## F on N's site with added H near the interface of Al2O3 on GaN(0001), 0.4 Å deep in GaN, interface 1, Ga-face (0001) GaN/Al2O3
hybrid DFT (HSE06) results
remark: one site in one model; not checked against measurements
H dissociation energy to an interstitial site 5.1 Å into GaN, EF at EV of GaN (positive if bound): 0.50 eV
ΔEb (positive if bound) with respect to H_i 5.1 Å deep in the GaN, EF at midgap(GaN): 0.50 eV